Calculated properties

r2SCAN meta-GGA run on ZrWB₃ (space group Cmcm, No. 63) finished: K0 = 289 GPa
r2SCAN meta-GGA run on Ni₂Al (space group P3̄m1, No. 164) finished: formation energy = -0.48 eV/atom
PBEsol+DMFT at 600 K with a fixed double counting, paramagnetic run on FeNiAl2 (space group P4/mmm), double counting: fixed, kelvin: 600 finished: DMFT bandgap Eg in the PM phase = 0.0 eV, effective mass enhancement from dynamical mean-field theory = 1.40, Sommerfeld parameter γ per f.u. in dynamical mean-field theory (DMFT) = 5.4 mJ/(mol K²), largest long-lived local moment along one axis in paramagnetic DMFT = 0.30 μ_B, largest equal-time local moment along one axis in DMFT = 1.66 μ_B
r2SCAN meta-GGA run on SmCr₂Si₂ (space group P4/nmm, No. 129) finished: average volume per atom = 18.2 A^3/atom
r2SCAN meta-GGA run on SrFe₂ScAsO₃ (space group I4mm, No. 107), (100) facet finished: specific surface energy = 0.75 J/m²
r2SCAN meta-GGA run on Mn₂Fe₃Al₃ (space group Immm, No. 71) finished: K0 = 118 GPa
PBEsol+DMFT at 600 K, paramagnetic run on Ca₃LaZrNb₃O₁₂ (space group Pc, No. 7), double counting: following, bands: pbesol, kelvin: 600 finished: DMFT bandgap Eg in the PM phase = 0.0 eV, effective mass enhancement from dynamical mean-field theory = 2.03, Sommerfeld parameter γ per f.u. in dynamical mean-field theory (DMFT) = 48.7 mJ/(mol K²), largest long-lived local moment along one axis in paramagnetic DMFT = 1.07 μ_B, largest equal-time local moment along one axis in DMFT = 1.79 μ_B
r2SCAN meta-GGA run on La₃Au₅Si₂ (space group P2₁/m, No. 11) finished: net spin moment = 0.00 μB/atom
r2SCAN meta-GGA run on Bi₂O₃ (space group Cmcm, No. 63) finished: clamped-ion permittivity ε∞ computed with the r2SCAN functional = 8.44
r2SCAN meta-GGA run on K8SrCdW4ReO20(AsO4) (space group P1) finished: volumetric mass density = 4.20 g/cm³, decomposition energy ΔEd (compound minus competing phases) = 37 meV/atom, cohesive energy Ec = 5.24 eV/atom
HSE06 hybrid DFT run on La₂AcMnPO₃Te (space group P4/nmm, No. 129) finished: net spin moment = 0.00 μB/atom
DFT (PBEsol) run on Nb4Mn6CoSi (space group P-3m1), (01-12) surface, no spin finished: work function Φ = 4.26 eV
r²SCAN+rVV10 run on LiTl₂CuSiTe₄ (space group C222, No. 21) finished: formation energy = -0.34 eV/atom
r2SCAN meta-GGA run on Sc₂Ge₅ (space group Pmmn, No. 59) finished: net spin moment = 0.00 μB/atom
PBEsol+DMFT at 600 K run on NiB₂O₄ (space group C2/c, No. 15), double counting: following, bands: pbesol, kelvin: 600 finished: proportion of states on the magnetic ions at the poorer edge of the DMFT band gap, defined as 0 if the gap is absent or set by a broad band = 65 %
r²SCAN+U run on Cu₃WO₅ (space group Cm, No. 8) finished: formation energy = -1.31 eV/atom
r2SCAN meta-GGA run on Ga₂Ge₃N₄ (space group P1, No. 1) finished: net spin moment = 0.00 μB/atom
r2SCAN meta-GGA run on PtGeO₃ (space group Pm, No. 6) finished: average volume per atom = 10.4 A^3/atom
r2SCAN meta-GGA run on Ca3LaNiTi2N6 (space group I4mm) (remark: the magnetic order is undecided) finished: net spin moment = 0.08 μB/atom
r2SCAN meta-GGA run on CsMn2SbBr2 (space group P-42m) finished: volumetric mass density = 4.30 g/cm³, decomposition energy ΔEd (compound minus competing phases) = 69 meV/atom, cohesive energy Ec = 3.09 eV/atom
r²SCAN+U run on CuWO4 (space group C2/c) finished: net spin moment = 0.00 μB/atom
r²SCAN fit to orders, Monte Carlo run on LiCa₃OsO₆ (space group R3̄c, No. 167), transition: Néel finished: Néel temperature from energy mapping = 123 K
r2SCAN meta-GGA run on YV5Co3 (space group Pmmm) finished: net spin moment = 0.11 μB/atom
r²SCAN+U run on SrMnF₆ (space group R3̄, No. 148), (011̄2) facet finished: ionization potential (IP) = 9.63 eV
r²SCAN+rVV10 run on Ti₃NbP₅ (space group P2₁/m, No. 11) finished: formation energy = -1.08 eV/atom
DFT (PBEsol) run on CsCl-type TiZn finished: K0 = 128 GPa
r²SCAN+rVV10 run on Cu2P (space group Fm-3m), (331) surface finished: work function Φ = 4.78 eV
r²SCAN+U run on hexagonal FeInO3 (space group P63/mmc) finished: volumetric mass density = 6.14 g/cm³, decomposition energy ΔEd (compound minus competing phases) = 12 meV/atom
r2SCAN meta-GGA run on BaNiAlSi₂ (space group P3̄m1, No. 164) finished: average volume per atom = 20.1 A^3/atom
r2SCAN meta-GGA run on Zr₅B₄ (space group Pmmm, No. 47) finished: volumetric mass density = 6.32 g/cm³, decomposition energy ΔEd (compound minus competing phases) = 45 meV/atom, cohesive energy Ec = 6.58 eV/atom, density of states at the Fermi level = 0.59 per eV per atom
HSE06, with r²SCAN's spin-orbit correction run on BaCu₂S₂ (space group I4₁/amd, No. 141), light: 405, lifetime: 1, gap: HSE06, bands: semilocal finished: theoretical cell absorber Eg = 2.70 eV; vs measured: BaCu2S2 (phase not stated): band gap 2.3 eV
r²SCAN+rVV10 run on TaSe (space group P3̄m1, No. 164) finished: average volume per atom = 20.9 A^3/atom